Sc transport along the (112̄2)/[11̄00] symmetric tilt grain boundary in hexagonal close-packed Ru was studied in RPBE (remark: the same calculation in r2SCAN missed its lab check), where its Em(Sc_Ru–V_Ru) along [11̄00] equals 2.51 eV and its Em(Sc_Ru–V_Ru) along [112̄3̄] equals 1.98 eV.